First-principles data

According to HSE06, 1T-Li2NiO2 (120° spiral magnetic order) has a maximum atom-resolved spin moment of 1.696 μB and a magnetic energy difference E − E(FM start) of 16.26 meV per Ni atom.
At the LDA level, Zr2TiVS8 (#164) shows a maximum atom-resolved spin moment of 0.991 μB.
According to AM05, Hf3TaMn4 (#123) (remark: doubtful: the run may have ended in a false, metastable or unconverged electronic or spin state) has a maximum atom-resolved spin moment of 0.022 μB.
At the PBEsol+SOC level, C4H24Cl2N8NiO8Te4 (#2) shows a maximum atom-resolved spin moment of 0.663 μB and a maximum absolute local orbital moment of 0.043 μB.
According to LDA, Mg2MnCl6 (C2/m) (spins ferromagnetic) has a maximum atom-resolved spin moment of 4.576 μB.
At the MVS level, Pb2FeNbO6 (#225) (+2.4% axial strain in the [110] direction) (remark: not the ground state) shows a maximum atom-resolved spin moment of 4.157 μB. Measurements on unstrained PbFe0.5Nb0.5O3 (alloy, rhombohedral perovskite, R3) find an ordered moment of 2.55 μB (polycrystal, for Fe, 4.2 K, neutron diffraction).
According to HLE17, V2AgO6 (#2) (at 8 GPa) has a maximum atom-resolved spin moment of 0.053 μB.
At the MS2 level, Cs4CrSe4 (I-42m) (on the lattice of Cs4CrTe4) shows a maximum atom-resolved spin moment of 1.902 μB.
At the HSE06 level, Ba2FePtO6 (#225) shows a maximum atom-resolved spin moment of 4.122 μB.
At the PBE+U level, Ni2Mn3GaO8 (#13) shows a maximum atom-resolved spin moment of 3.880 μB.
At the HSE06 level, Na2MnF4 (#69) shows a maximum atom-resolved spin moment of 4.607 μB.
At the HSE06 level, NiGeO3 (R-3) (R-3 order with 62% unlike pairs) (remark: not the ground state) shows a maximum atom-resolved spin moment of 1.734 μB and an energy difference ΔE with respect to the R-3 arrangement having 25% dissimilar-atom pairs of 166.6 meV per atom.
At the SCAN level, RuAgF6 (#148) (+2.4% axial strain in the [0001] direction) (remark: doubtful: the run may have ended in a false, metastable or unconverged electronic or spin state) shows a maximum atom-resolved spin moment of 0.369 μB.
At the HSE12s level, W3VCrN5 (#160) (remark: not the ground state) shows a maximum atom-resolved spin moment of 2.616 μB.
At the mBEEF level, Na2UO3 (#12) (remark: doubtful: the cell isn't fully relaxed) shows a maximum atom-resolved spin moment of 2.019 μB.
At the r²SCAN level, a nanosheet of VF3 (remark: doubtful: the cells may be in different spin or electronic states, so their differences needn't come from the stated change) shows a maximum atom-resolved spin moment of 1.933 μB.